Simulation summary

When the reaction O-SiH2(NEt2)* + H2 → O-SiH3* + HNEt2 (co-reactant's ligand exchange; following O-H* + SiH2(NEt2)2 → O-SiH2(NEt2)* + HNEt2; the grafted Si is bonded to one O of the surface) on α-cristobalite SiO2(101) surface with 4.9 single silanol groups/nm² (computational cell spanning 1.63 nm^2) is calculated with HSE06-D3(BJ)//r²SCAN+rVV10 (remark: not checked against measurements), the reactant Ead (negative for exothermic adsorption) is -0.07 eV, the reaction energy from separated reactants to separated products is 0.85 eV, the pre-desorption reaction energy E_rxn (vs. separated reactants) is 0.27 eV and the gaseous product desorption energy is 0.57 eV.
When an ordered monolayer of the phosphonic acid C6H7O3P (R-PO(OH)2 → RPO3H* + ½ H2, R = phenyl) on bare Nb(110) (3.72 molecules per nm², 2 per cell) is calculated with BEEF-vdW on rev-vdW-DF2 geometries (remark: not checked against measurements), the work function of the bare surface is 4.67 eV.
We ran r²SCAN on HSE06 geometries on the (Ba_Hf + W_Hf) complex in monoclinic hafnium oxide (charge -1, spin 1/2, about C1 symmetry, nucleus: Ba with 8 O at 2.36 to 3.36 Å, part of the defect, 3.69 Å from the atom with the most spin) and found that its quadrupole coupling constant eQV_zz/h of ¹³⁷Ba is 114 MHz and its net unpaired spin inside the atomic Voronoi polyhedron is -0.001 electrons.
We ran r2SCAN on hydrogen interfacial diffusion at the coincidence-lattice interface of Rh(111) against Si3N4(0001) in its β phase (periodic interface cell with 25:3 surface cells, 30° between the lattices, Si3N4 strain 2% × 2%) (remark: this method missed its lab check; an idealized interface) and found that its segregation energy relative to the most stable site in bulk Rh (negative = favourable) is -0.75 eV.
When the reaction Si-C + HCl → Si-Cl + H-C of one molecule with one Si-C bond in H-free a-SiO_xC_y with 9 at.% C (cell composition Si42C10O64) (local environment of one typical 1.89 Å bond: 2 O and 2 C around the attacked Si, 4 Si around the leaving C, whose remaining bonds make 84°, 103° and 112° with that bond) is calculated with PBE0-D3(BJ) on r²SCAN+rVV10 geometries (remark: not checked against measurements; the glass is a bond-switching model), the energy of the pre-reaction complex relative to the gas-phase molecule and the bare glass is 1.50 eV.
We ran HSE06 on polar orthorhombic (Pca21) Hf0.5Zr0.5O2 with Pr on 6.25% of the cation sites and compensating vacancies on 1.56% of the O sites (stress-free, one quasi-random Hf15Zr15Pr2O63 cell) (remark: not checked against measurements) and found that its BH is 199 GPa and its arithmetic mean of the Voigt and Reuss shear moduli is 101 GPa.
We ran r2SCAN on brittle cleavage parallel to the (100) crystallographic plane of cubic vanadium (V) [Im-3m] (interlayer spacing 1.49 Å at the cleavage plane) and found that its areal density of broken bonds is 67.5 per nm² and its longitudinal elastic constant normal to the plane is 275 GPa.
We ran PBEsol ΔSCF on r²SCAN+rVV10 geometries on a surface Ga atom (bonded to 3 N, and to O of the adsorbate; 0.1 Å above the adsorbate-free surface's top heavy atom) beside reacted H2O (split into OH (on Ga) and H (on N)) on clean GaN(10-10) surface (adsorbed at a surface density of 1.01 × 10¹⁴ per cm²) (remark: its lab check passed, but had no case like this; its calibration, in a metal, may not carry over; other products may be lower) and found that its Ga 2p3/2 binding energy (referenced to the vacuum level of the adsorbate-free surface, calibrated to one measured line) is 1121.63 eV.
When the band of the symmetric Ti-Cl stretch of Cl bonded to Ru and Ti (mixed with the Ru-Cl stretch of Cl bonded to Ru and Ti; one mode per cell) at the reacting site before the step TiCl3* → TiCl2* + Cl* (earlier: TiCl4 dissociates at its bond to Cl) on clean Ru(0001) surface (slab model with a cell area of 1.0 nm²) is calculated with rev-vdW-DF2, the mean length of the bonds involved in the stretch is 2.326 Å.
When diffusion of the interstitial B along the Σ3 (112)[1-10] symmetric tilt grain boundary in L12 Al3Sc is calculated with RPBE (remark: not checked against measurements), the segregation energy relative to the same defect in bulk Al3Sc (negative = favourable) is -1.00 eV.
We ran rev-vdW-DF2 on the band of the antisymmetric Si-H stretch of SiH3 bonded to Ge (2 modes per cell) at the reacting site after the step SiH3CH3(g) → SiH3* + CH3* (at the two atoms of one dimer (bare Si and bare Ge)) on otherwise hydrogen-saturated 2×1 silicon (001) surface (slab model with a cell area of 2.4 nm²) (remark: the product may have lower forms) and found that its intensity-weighted centroid of the harmonic frequencies is 2144 cm-1.
When the band of the bend of OH bonded to Hf and In (the lower in wavenumber of 2 such; one mode per cell) at the reacting site before the step O-HfCl3* + H2O → O-HfCl2(OH)* + HCl (earlier: HfCl4 binds at O-H and loses Cl as HCl) on a-InGaZnO4 terminated by OH at an areal density of 6.9 nm⁻² (slab model with a cell area of 1.2 nm²) is calculated with PBEsol (remark: such values missed their lab check in r2SCAN+rVV10; one small patch, and a learned potential made the glass; other bonds also changed, which the equation doesn't show), the harmonic wavenumber is 1085 cm-1.